{"compound": "orthorhombic Zn₃O₂H₂F₄", "space_group": "Pnnm", "method": "DFT-r2SCAN", "Zn 3d orbital occupancy per atom": 10, "centroid of the occupied Zn 3d PDOS (E_VBM = 0) [eV]": -3.53, "O 2p orbital occupancy per atom": 5.2, "centroid of the occupied O 2p PDOS (E_VBM = 0) [eV]": -3.13, "H 1s orbital occupancy per atom": 0.3, "centroid of the occupied H 1s PDOS (E_VBM = 0) [eV]": -5.92}